{"compound": "VTaO4", "space_group": "C2/m", "method": "r2SCAN", "max. atomic spin moment ms [μ_B]": 1.560}
{"compound": "H4CoO2Br2", "space_group": "C2/m", "method": "PBEsol+SOC", "max. atomic spin moment ms [μ_B]": 2.482, "maximum absolute local orbital moment [μ_B]": 0.198}